Computed values

Within DFT-r2SCAN, FrNa3I4 in Cmmm is found to have a calculated energy band gap of 3.79 eV.
In₄AsPBi₂ in I4̄ (+1.5% biaxial strain in the (001) plane, other dimensions held) was studied in DFT-HSE06, where its calculated energy band gap equals 0.00 eV.
Within TASK, GaAlB₂P₄ in Amm2 (-1% biaxial strain in the (001) plane) is found to have a calculated energy band gap of 1.14 eV.
NaLi2Ta3O6 in Cm was studied in DFT (LDA), where its calculated energy band gap equals 1.75 eV.
Sc2InAlN4 in Pm (+1% biaxial strain in the (010) plane) was studied in MN15, where its calculated energy band gap equals 4.46 eV.
Y₄MoAl₃ in I4/mmm was studied in DFT-HSE06, where its calculated energy band gap equals 0.00 eV.
Within BLYP, Ge3Sn3C2 in Cm is found to have a calculated energy band gap of 0.00 eV.
Within TM, FeCo₂NiN in P4/mmm (on the lattice of FeCo2PdN) is found to have a calculated energy band gap of 0.00 eV.